DFT results

formula  space group  case  functional  result
orthorhombic Sr₂Cu₃O₅ (strontium copper oxide)  Cmmm  -  PBEsol+DMFT  largest lasting moment of a d shell in the paramagnet 0.342 μB; largest instantaneous moment of a d shell 0.907 μB
orthorhombic Co-Ga-Al compound CoGa₂Al₆  Immm  (001) facet, film thickness 18.7 Å  PBEsol+DMFT  largest lasting moment of a d shell in the paramagnet 0.049 μB; largest instantaneous moment of a d shell 1.290 μB; mass enhancement of the quasiparticles 1.045
La2Cu2O5  Pbam  -  PBEsol+DMFT  largest lasting moment of a d shell in the paramagnet 0.778 μB; largest instantaneous moment of a d shell 0.921 μB
hexagonal Cr-Rh compound CrRh₃  P6₃/mmc  (0001) facet, film thickness 8.4 Å  PBEsol+DMFT  largest lasting moment of a d shell in the paramagnet 3.732 μB; largest instantaneous moment of a d shell 3.950 μB
tetragonal Ir-Pt-Ni compound IrPt₄Ni₅  P4/mmm  Pt-site Pd (site 2 of 2), with 6.25% palladium  PBEsol+DMFT  largest lasting moment of a d shell in the paramagnet 0.316 μB; largest instantaneous moment of a d shell 1.070 μB
Ti4Al5  I4/mmm  (110) surface, 6.1 Å film  PBEsol+DMFT  largest lasting moment of a d shell in the paramagnet 0.441 μB; largest instantaneous moment of a d shell 1.738 μB; mass enhancement of the quasiparticles 1.391
cubic Co₅Se₈ (cobalt selenide)  F4̄3m  -  PBEsol+DMFT  largest lasting moment of a d shell in the paramagnet 0.539 μB; largest instantaneous moment of a d shell 1.584 μB; mass enhancement of the quasiparticles 1.479
tetragonal YTiGe (yttrium titanium germanide)  I4/mmm  (100) facet, film thickness 4.0 Å  PBEsol+DMFT  largest lasting moment of a d shell in the paramagnet 0.653 μB; largest instantaneous moment of a d shell 1.755 μB; mass enhancement of the quasiparticles 1.409